- tungsten diphosphide (Cmc21): PBEsol near-Fermi-level density of states (DOS, window half-width ≈ 0.2 eV) 0.181 states/eV per atom
- LuWAs3 (R-3c), at 8 GPa: SCAN near-Fermi-level density of states (DOS, window half-width ≈ 0.2 eV) 0.623 states/eV per atom